Computed values

Formula; Symmetry; Method; Average nearest-neighbor distance around Cl (CN = 4) [Å]
Pb3S2Cl2; C2/m, No. 12; r2SCAN; 3.073